First-principles data

DFT (r2SCAN) run on orthorhombic Tb₂BaO₄ in Pnma, no. 62 finished: EFG Vzz (Ba) = -9.41 ×10²¹ V/m², asymmetry parameter η of the Ba EFG tensor = 0.22, magnitude of CQ(Ba) = 53.7 MHz, frequency of the uppermost Ba NQR line = 27.1 MHz
hybrid DFT (HSE06) run on orthorhombic NiPS in Pca2₁, no. 29 finished: size of the largest magnetic moment inside any nickel atomic sphere = 0.97 μ_B
r2SCAN+rVV10 run on C5H5N9 in P-1 finished: density of states effective mass for electrons = 5.0 m_e, electron effective density of states (Nc) at 300 K = 2.8e+20 cm^-3, energy separation between the two lowest conduction bands = 0.02 eV, effective mass of a hole (m*h) = 9.4 m_e, DOS effective mass m*_DOS (holes) = 11 m_e, effective density of states in the valence band at 300 K = 9.6e+20 cm^-3
DFT (r2SCAN) run on orthorhombic In₃Mg₂Ca₃ in Immm, no. 71 finished: volume = 26.4 A^3/atom
r2SCAN + spin-orbit coupling run on triclinic C₃₀H₃₀N₈O₆ in P1̄, no. 2 finished: valence-band spin splitting = 0.00 meV, k-linear spin-splitting coefficient of the valence band = 0.00 eV Å, CB spin splitting = 0.00 meV, coefficient α of the linear-in-k spin splitting in the conduction band = 0.00 eV Å
DFT (r2SCAN) run on orthorhombic AuGeTe in Pca2₁, no. 29 finished: ΔEf = -0.03 eV/atom
r2SCAN+U run on orthorhombic SrCo₂FeP₃O₁₂ in Imma, no. 74 finished: ratio of bulk to shear moduli (K/G) = 1.97, compressional wave velocity = 7.03 km s⁻¹, transverse elastic wave velocity vt = 3.86 km s⁻¹, mean sound speed = 4.31 km s⁻¹, Debye temperature θD = 561 K, κ_min = 1.6 W/m·K
r2SCAN+rVV10 run on monoclinic SiBr₂Cl₂ (dibromodichlorosilane) in C2/c, no. 15 finished: valence-band separation Ev1 − Ev2 = 0.04 eV